Simulation summary

Compound, Space group, Case, measured, Functional, Remark, Surface energy [J/m2]
VZrC2 (11-20), "R-3m, rhombohedral", t_film = 4.7 Å, -, r²SCAN, -, 3.1
S-phase Al2CuMg (001), -, t_film = 7.0 Å, -, r²SCAN, doubtful: it includes the strain energy of another functional's geometry, 1.6
ordered PbS0.5Se0.5 (110), "P4/mmm, tetragonal", t_film = 9.0 Å, -, PET-OMAD-S (machine-learned potential), -, 0.3
orthorhombic MgSiN2, Pna21, "(100) surface, 8.0 Å film", -, PBE, -, 1.8
AlMo3 (010), "Immm, orthorhombic", t_film = 6.6 Å, -, EAM (force field), -, 1.7
Nb3Te4 (0001), "P63/m, hexagonal", t_film = 5.5 Å, -, PET-OMAD-S (machine-learned potential), -, 0.8
Ti2CN, R-3m, "(11-20) surface, 8.9 Å film", -, PBEsol, doubtful: it includes the strain energy of another functional's geometry, 3.7
ordered In0.5Al0.5Sb (11-20), "R3m, rhombohedral", t_film = 11.4 Å, -, LDA, doubtful: it includes the strain energy of another functional's geometry, 0.6
B20 nickel monosilicide (001), -, t_film = 8.9 Å, -, r²SCAN, -, 0.9
hexagonal palladium silicide (10-10), -, t_film = 22.2 Å, -, r²SCAN, doubtful: it includes the strain energy of another functional's geometry, 1.5
tin disulfide (SnS2), "Fd-3m, cubic", "(001) slab, t_film = 7.9 Å", -, PET-MAD-S 1.6 (machine-learned potential), -, 0.4
rocksalt scandium nitride (001), "Fm-3m, cubic", t_film = 11.3 Å, -, r2SCAN+D3(BJ)-ATM, -, 1.6
TiGeSi, F222, "(110) surface, 4.2 Å film", -, LDA, doubtful: it includes the strain energy of another functional's geometry, 2.0
rocksalt silver chloride (001), -, t_film = 8.2 Å, -, TPSS, doubtful: it includes the strain energy of another functional's geometry, 0.1
half-Heusler CdLiAs (110), "F-43m, cubic", t_film = 8.9 Å, -, PET-MAD-S 1.6 (machine-learned potential), -, 0.6
SnNi2Sc2Te (11-20), "R3m, rhombohedral", t_film = 8.6 Å, -, PET-OMat-S (machine-learned potential), -, 1.2
monoclinic Cu2GeS3, Cc, "(010) surface, 16.7 Å film", -, LDA, doubtful: it includes the strain energy of another functional's geometry, 0.6
hcp cobalt (0001), -, t_film = 8.0 Å, "Co (β (HCP), P63/mmc): mean surface energy 2.1 J/m²", MEAM (force field), -, 2.1
ordered Ga0.25Al0.75N (11-20), "R-3m, rhombohedral", t_film = 7.3 Å, -, PBE, -, 2.7
SnZnPAs (010), "Cc, monoclinic", t_film = 4.1 Å, -, PBE, -, 0.5
vaesite (nickel disulfide), -, "(001) slab, t_film = 5.5 Å", -, LDA, doubtful: it includes the strain energy of another functional's geometry, 0.5
baddeleyite-type titanium dioxide (001), "P21/c, monoclinic", t_film = 4.9 Å, "TiO2 (rutile, P42/mnm): mean surface energy 2.2 J/m² (anhydrous surface)", PBEsol, doubtful: the reference from which the result counts may be unsound, 0.8
W3Ge2Si4 (100), "Fmm2, orthorhombic", t_film = 9.2 Å, -, SevenNet-0 (machine-learned potential), -, 1.0
potassium lutetium tetrafluoride (KLuF4), "R-3m, rhombohedral", "(11-20) slab, t_film = 3.9 Å", -, MACE-MPA-0 (machine-learned potential), -, 0.3